Computed values

r²SCAN run on (101̄1)-oriented VNb₃Se₆ surface in #182, terminated by Nb over Se, Se, Nb, Se and V finished: vacuum work function = 4.17 eV
r²SCAN run on Sr2Mn3Sb2O2 in I4/mmm, (001) surface, ending in Sr over MnO2 finished: vacuum work function = 2.70 eV
r²SCAN run on (0001)-oriented CaCu5-type Cu₅Sr surface in #191, terminated by SrCu₂ over 3 Cu finished: vacuum work function = 2.77 eV
r²SCAN run on (101)-oriented SnAuCa surface in #44, terminated by Ca over 2 Au finished: vacuum work function = 2.58 eV
r²SCAN run on (110)-oriented InNi₂Er₂ surface in #65, terminated by Er over Ni finished: vacuum work function = 3.18 eV
r²SCAN run on (101̄1)-oriented Al₉Mn₃Si surface in #194, terminated by Mn over Si, Mn and 2 Al finished: vacuum work function = 4.12 eV
r²SCAN run on ZrNi4Ag in F-43m, (110) surface, ending in half a plane of Ni over ZrNi2Ag finished: vacuum work function = 4.25 eV
r²SCAN run on Fe6AlSi in P4/mmm, (112) surface, ending in Fe6AlSi over Fe6AlSi finished: vacuum work function = 4.77 eV